{"formula": "3-atom Nb cluster supported on α-cristobalite SiO2(101) with a single-silanol density of 4.9 nm⁻²", "case": "no reaction with the surface", "xc": "GGA-PBEsol", "remark": "the same calculation in r2SCAN+rVV10 missed its lab check; may include a change of the surface itself; rests on an intact structure that is metastable against reacting with the surface", "heaped or upright minus flat-lying energy difference [eV]": 0.79}
{"formula": "amorphous oxide of In and Ga in the atomic ratio 1:5", "case": "O atom (neighbours Ga at 1.98 Å (which has 6 O), In at 2.11 Å (5 O), In at 2.12 Å (5 O)), quenched structure 7, no defects, broadening of 1 eV, energy axis shifted so the ZnO peak matches experiment", "xc": "LAK with a full core hole on r²SCAN geometries", "remark": "not checked against measurements; a learned potential made the glass", "O K-edge absorption intensity at the top of peak 1 of 4 (as a cross section) [Mb]": 0.73, "O K-edge XAS peak cross-section (peak 2 of 4) [Mb]": 0.87, "O K-edge XANES peak cross-section (peak 3 of 4) [Mb]": 0.67, "oxygen K-edge X-ray absorption cross section at peak 4 of 4 [Mb]": 0.34}
{"formula": "cubic Al3InP4", "sg": "No. 215", "case": "point defect C_In, ordered phase of the alloy", "xc": "DD-RSH-CAM", "remark": "a charge may not be stable; this method missed its lab check on levels", "zero-phonon line for hole capture in charge state 0 [eV]": 1.79, "Franck–Condon shift for hole capture at charge 0 [eV]": 0.87, "mean phonon energy E_ph for capture of a hole by the 0 charge state [meV]": 24, "lower-bound Huang-Rhys factor for capture of a hole by the defect with charge 0": 36.8, "classical hole capture barrier (q = 0) [eV]": 0.25, "emission peak energy for radiative hole capture in charge state 0 [eV]": 0.92}
{"formula": "substitutionally Ta-doped Σ5 (210)[001] symmetric tilt GB in fcc Cu", "case": "1 Ta per 0.14 nm² of GB, tension ⊥ GB, 0 K, fixed lateral cell, 30-site bicrystal, min. lateral size 3.6 Å, GB–GB distance 12 Å, ε = 0 at the clean bicrystal's length", "xc": "r²SCAN", "interatomic distance of the Cu-Cu pair the load elongates most, at the ideal strength point [Å]": 3.40, "maximum cavity radius at peak stress, measured to the closest nucleus [Å]": 2.3, "maximum transverse slip between neighbouring atoms at the ideal strength point [Å]": 0.1}
{"formula": "diamond (carbon)", "case": "point defect Au_C, total spin moment of 3 μB in the 0 charge state and 2 μB in the -1 charge state", "xc": "r²SCAN", "generalised configuration coordinate offset ΔQ between the 0 and -1 charge states [amu^½ Å]": 1.31, "max. atomic displacement, 0/-1 [Å]": 0.08}
{"formula": "the aqueous equilibrium [Ba(C6H5O7)(H2O)5]⁻ + 2 H2O ⇌ [Ba(C6H5O7)(OH)(H2O)6]²⁻ + H⁺", "case": "ligand, in any protonation state: citrate", "xc": "ωB97M-V/C-PCM//B3LYP-D4 with no outer waters and a literature proton hydration energy", "remark": "the same calculation in ωB97M-V/SMD missed its lab check", "ionisation constant pKa at 25 °C": 17.9}
{"formula": "cubic yttrium oxide", "case": "Al_Y-F_O, charge 0, C1 symmetry, local vibrational mode: the highest of 2, mainly a stretch of O-Al", "xc": "r²SCAN", "remark": "its lab check passed, but had no case like this; may lie within the host's longitudinal optical band", "¹⁶O → ¹⁸O isotope shift of the harmonic frequency for an O atom 1.82 Å from the defect Al atom [cm⁻¹]": -7.1}
{"formula": "amorphous In-Ga-Zn oxide (In:Ga:Zn = 2:1:1)", "case": "In atom (neighbours O at 2.11, 2.11, 2.11, 2.16 and 2.17 Å; nearest metal In at 3.06 Å; 4.85 Å from the defect) at an O vacancy with one H 2.0 Å away (charge 0; as H on metal; the missing O was bonded to 2 In and 2 Zn; the metals nearest to the vacant site are In at 2.1 Å, In at 2.2 Å, Zn at 2.2 Å, Zn at 2.4 Å and Zn at 3.4 Å)", "xc": "r²SCAN", "remark": "a learned potential made the glass; it may ionize in a larger cell; this form is never the stable one in HSE06", "s-orbital spin population in the atom's PAW sphere [electrons]": 0.004, "on-site p spin magnetisation within the PAW radius [electrons]": 0.001, "n_d↑ − n_d↓ in the atom's PAW sphere [electrons]": 0.000}
{"formula": "amorphous oxide of In and Ga in the atomic ratio 1:1", "case": "O atom (of those within 4 Å) whose 1s level changes most at an O vacancy (charge +2)", "xc": "r²SCAN", "remark": "such values missed their lab check; a learned potential made the glass; some sites aren't minima in HSE06; some sites include a lasting rearrangement of the glass", "unsigned ¹⁷O QCC (C_Q), avg. of 38 sites [MHz]": 3.98, "lower end of the range of ¹⁷O C_Q magnitudes across 38 sites [MHz]": 1.54, "greatest magnitude of C_Q = e²qQ/h for ¹⁷O among 38 sites [MHz]": 6.94, "1σ variation over 38 sites in the unsigned ¹⁷O NMR quadrupolar coupling C_Q [MHz]": 1.57, "site-averaged magnitude of C_Q for ¹⁷O coordinated to 2 In and 1 Ga (10 sites) [MHz]": 5.34, "site-averaged magnitude of C_Q for ¹⁷O coordinated to 2 In and 2 Ga (3 sites) [MHz]": 2.77}
{"formula": "cluster of 6 Ni atoms on adsorbate-free Si(100) in the p(2×2) buckled-dimer reconstruction", "case": "most stable three-dimensional or standing geometry", "xc": "r²SCAN+rVV10", "remark": "an atom lies within the surface; the lowest form lies wholly beneath the top layer; the heaped form may be barely stable, or a saddle", "min. d(Ni–Ni), intracluster [Å]": 2.35, "nearest-neighbour distance to surface Si [Å]": 2.16, "cluster net spin magnetic moment from Hirshfeld analysis [μB]": 0.9, "metal–support adhesion energy of the whole cluster, with the free cluster held in its adsorbed shape (positive if bound) [eV]": 17.24}
{"formula": "bare a-Al2O3 surface", "case": "recoil ejection of Al from the surface, T = 0 K, cell area A = 1.11 nm², outward recoil ⊥ surface, Al bound to 4 substrate O atoms, height −1.23 Å relative to the topmost atom", "xc": "r²SCAN", "remark": "a learned potential made the glass", "mean Al–O anchoring bond length, pre-kick [Å]": 1.76, "QTAIM charge of the kicked Al atom prior to the kick [e]": 2.45, "average Bader charge on the bonded O neighbours prior to recoil [e]": -1.65}
{"formula": "inward hopping of O atoms at the stepped (211) facet of Rh", "case": "1.4 O/nm², most stable site at depth ≤ 2.15 Å → most stable site at 2.15–4.3 Å depth", "xc": "BEEF-vdW on rescaled rev-vdW-DF2 geometries", "remark": "not checked against measurements; not the effective barrier, as the route passes a lower minimum that would trap the atom", "E_TS − E_IS without zero-point energy [eV]": 2.05}
{"formula": "the intermediate in the aqueous cleavage of the Nb-N bond of NbO(OH)2-NHNbO(OH)2 (a cluster model of the oxidised surface of a nitride of Nb) by HCl", "case": "3 further explicit waters, etchant at 1 mol/L, its parts already together, a path on which the metal first binds the new group; at this point: with the bond whole and a new group other than water on the metal", "xc": "B3LYP-D4/C-PCM", "angle between the newly formed bond and the leaving-group bond [deg]": 168}
{"formula": "interstitial H near the interface of pseudomorphic In0.5Ga0.5As on InP(001)", "case": "3.1 Å into the In0.5Ga0.5As from interface 1, bonded to 1 As at charge +1, bonded to 1 Ga at charge -1, Fermi level at the VBM of In0.5Ga0.5As, against H2 molecules", "xc": "r²SCAN", "remark": "one site in one model; not checked against measurements", "formation energy, charge state +1 [eV]": 0.80, "formation energy, charge state 0 [eV]": 1.62}
{"formula": "cubic indium phosphide (InP)", "sg": "No. 216", "case": "indium vacancy in the core of the 90° In-core Shockley partial, Burgers vector 1/6⟨112⟩, line along ⟨110⟩, glide plane (111), core structure: glide set, with the double-period reconstruction, one defect per 16.7 Å of line", "xc": "r²SCAN", "remark": "a neighbour fills the vacancy at the core or in the bulk", "distance of the lowest-energy site from the dislocation core centre, charge state +1 [Å]": 1.2}
{"formula": "O vacancy with Mg in place of Hf beside it near the interface of amorphous HfO2 on amorphous In2O3", "case": "0.6 Å into the a-In2O3 from interface 1", "xc": "TASK", "remark": "one site in one model; a metastable level in HSE06; the glass itself may hold the carrier; the same calculation in HSE06 missed its lab check", "(-1/-2) charge transition level above the VBM of amorphous In2O3 [eV]": 1.62}
{"formula": "single Re atom on freestanding 1T-TiS2 monolayer with two S vacancies at nearest sites on opposite faces", "xc": "r²SCAN+rVV10", "remark": "this method missed its lab check; includes a lasting relaxation of the sheet; the empty opening is metastable; a lower state that displaces an atom of the sheet isn't counted", "binding energy at the most stable site, relative to the free atom (positive = bound) [eV]": 5.35, "formation energy at the most stable site, referenced to bulk Re [eV]": 2.61, "most favorable site energy, adatom on the perfect sheet as reference [eV]": -0.49}
{"formula": "TiSi2 (Strukturbericht C54), (113) twin boundary, Co on Si site", "case": "solute coverage of one atom per 0.72 nm², a < b < c setting", "xc": "r²SCAN", "remark": "not checked against measurements; the fracture surfaces are metastable; a lower, rearranged form isn't counted; may depend strongly on the coverage", "Rice-Wang embrittlement energy per solute atom, signed negative for embrittlers and positive for cohesion enhancers, solute at its lowest-energy site on either fracture surface [eV]": 0.65, "change in work of separation per unit area (solute at its most stable site on either fracture surface) [J/m^2]": 0.15, "segregation energy at the free surface for the solute in its preferred site on either fracture surface, zero at a substitutional site in bulk TiSi2 (negative = segregates) [eV]": -1.85}
{"formula": "(110) MgF2", "case": "reaction Mg* + 2 F* + C2H6(g) → Mg vacancy + MgF(C2H5)(g) + HF(g) at a top Mg atom (originally bonded to 5 F), A = 1.58 nm² per surface cell", "xc": "HSE06-D3(BJ)//r²SCAN+rVV10", "remark": "r2SCAN+rVV10 missed its lab check on which materials etch", "total reaction energy per atom removed [eV]": 8.02}
{"formula": "inward diffusion of H at the Mo(100) surface", "case": "1.3 H atoms/nm², from its most stable site on the surface to that up to 2.15 Å deep, no tunneling", "xc": "RPBE + harmonic transition-state theory on rescaled rev-vdW-DF2 geometries and vibrations", "remark": "the same calculation in rev-vdW-DF2 missed its lab check; rough, as the saddle is mainly a motion of other atoms", "lg(k/s⁻¹) at 200 °C": -1.4, "lg(k/s⁻¹) at 300 °C": 1.1, "lg(k/s⁻¹) at 400 °C": 2.9}
{"formula": "OH- and H-passivated Ge(100)-2×1 (one of each per dimer, OH lining one side of the row and H the other)", "case": "O atom (in HO4Ru; bonded to Ru) of reacted RuO4 (turned into HO4Ru (with H from the slab, on Ge)), coverage 0.78 × 10¹⁴ cm⁻²", "xc": "PBEsol ΔSCF on r²SCAN+rVV10 geometries", "remark": "not checked against measurements; other products may be lower; less sure, as electrons probably drifted into a level that the hole pulls down", "O 1s XPS chemical shift referenced to the O atom bonded to Ru in the free RuO4 molecule [eV]": -4.00}
{"formula": "Ru(0001) (clean)", "case": "band of the C-O stretch of CO bonded to W (the higher in wavenumber of 2 such; one mode per cell) at the reacting site after the step W(CO)5* → W(CO)4* + CO* (earlier: W(CO)6 dissociates at its bond to CO), A_cell = 1.0 nm²", "xc": "rev-vdW-DF2", "remark": "the product may have lower forms", "average length of the bonds undergoing the stretching vibration [Å]": 1.153}
{"formula": "β-Si3N4(10-10) with 4.5 NH2 and 4.5 NH per nm²", "case": "band of the Si-C stretch of CH3 bonded to Si (mixed with the rock of CH3 bonded to Si; 3 modes per cell) at the reacting site after the step N-H* + SiMe3(NMe2) → N-SiMe3* + HNMe2, 1.3 nm² cell", "xc": "HSE06-D3(BJ)", "remark": "not checked against measurements; the product may have lower forms", "IR intensity per cell with the field normal to the surface [km/mol]": 7.1}
{"formula": "amorphous mixed oxide of indium, gallium and zinc in the atomic proportions 2:1:3", "case": "O atom (bonded to 3 In and 1 Zn; 2.75 Å from the defect) at interstitial H (charge -1; as H on metal; nearest metals In at 1.9 Å, In at 2.0 Å, In at 3.0 Å, Zn at 3.5 Å and Zn at 3.6 Å)", "xc": "r²SCAN", "remark": "such values missed their lab check; a learned potential made the glass; usually not the lowest form at this charge; includes a lasting rearrangement of the glass; the sign means little, as η is near 1", "¹⁷O quadrupole coupling C_Q (eQV_zz/h) [MHz]": -4.52, "η (EFG)": 0.93}